Calculated properties

At the r2SCAN on PBEsol geometries level, W randomly substituted for Ru in hexagonal Ru [P6_3/mmc] (6.2 defects per 100 lattice sites) shows an approximate relative contribution of ruthenium to the PDOS at E_F of 95 % and an approximate relative contribution of tungsten to the PDOS at E_F of 5 %.
According to transition-state theory with Eckart tunneling on PW6B95-D3(BJ)//ωB97X-D3(BJ), the gas-phase ligand exchange Mo((CH3)3CN)2(N(CH3)2)2 + SiH2Cl2 → Mo((CH3)3CN)2(N(CH3)2)Cl + SiH2ClN(CH3)2 (remark: not checked against measurements; overstated, as the saddle lies below the reactants) has a decadic logarithm of the reaction rate constant in cm³ per molecule per second at 100 °C in the high-pressure limit of -16.8, a decadic logarithm of the reaction rate constant in cm³ per molecule per second at 200 °C in the high-pressure limit of -17.0, a decadic logarithm of the reaction rate constant in cm³ per molecule per second at 300 °C in the high-pressure limit of -17.0 and a decadic logarithm of the reaction rate constant in cm³ per molecule per second at 400 °C in the high-pressure limit of -17.0.
According to DFT-r2SCAN, an O atom (bonded to 4 Ga at 1.95 to 2.10 Å) in glassy Ga2O3 (sample 7, generated by quenching, no defect introduced) (remark: such values missed their lab check; a learned potential made the glass) has a NQCC C_Q for ¹⁷O of 1.57 MHz and an EFG tensor asymmetry of 0.39.
At the harmonic transition-state theory on RPBE//rev-vdW-DF2 level, the surface step Ni(CH2CHCH2)* → Ni(CH2CCH2)* + H* on the Ni termination of δ-Ni2Si(100) (cell axes b < a < c) covered beforehand with 8.6 SiCl per nm² (1.05 nm² surface supercell) (remark: the layer rearranges into a lower form than its reference; the layer has a lower arrangement that the search missed; counts from the reactant's rearranged layer; the top may be too high, as its layer is in a higher form than the reactant's; a lower path may have been missed; no saddle, and the path may rise further) shows a lg(k_fwd/s⁻¹) at 200 °C of -31.6, a lg(k_fwd/s⁻¹) at 300 °C of -24.1 and a lg(k_fwd/s⁻¹) at 400 °C of -18.7.
According to rev-vdW-DF2, the band of the antisymmetric C-H stretch of CH3 bonded to Si (2 modes per cell) at the reacting site after the step SiH3CH3(g) → SiH2CH3* + H* (at an adatom and the nearest rest atom (bare Si and bare Si)) on clean Si(111)-2×2 with adatoms (1.5 nm² cell) (remark: not checked against measurements; the product may have lower forms) has an infrared intensity per cell for polarization perpendicular to the surface of 1.5 km/mol.
At the LC-ωPBE level, a Ge dangling bond (backed by two Ge and one Si) near the interface of SiO2 on relaxed Si0.25Ge0.75(001) (0.5 Å into the Si0.25Ge0.75 from interface 2, total charge 0, reaction: Ge• + NH3 → Ge-NH2 + H) (remark: one path at one site in one model; the bonds that change differ from those named; the released atom ends up bonded, not free; an end point may not be fully relaxed; not checked against measurements) shows an energy at the top of the minimum-energy path relative to the unreacted neutral dangling bond and isolated NH3 of 1.22 eV and a ΔE_FS vs. DB⁰ + NH3(g) of 0.48 eV.
According to TASK, the O interstitial near the amorphous HfO2/monolayer WS2 interface (0.1 Å into the monolayer WS2 from interface 1, bonded to 1 S at charge 0, bonded to 1 H + 1 Hf at charge -2) (remark: one site in one model; a metastable level in HSE06; the defect moves or rebonds away from this site; the same calculation in HSE06 missed its lab check) has an ε(-1/-2) − E_VBM (monolayer WS2) of 0.29 eV.
At the optB88-vdW//rev-vdW-DF2 level, the reaction CH2CHNCH2* → CH2CHNCH* + H* on Al-terminated NiAl(100) (remark: not checked against measurements) shows a reaction energy for separately adsorbed reactants and products of 0.32 eV.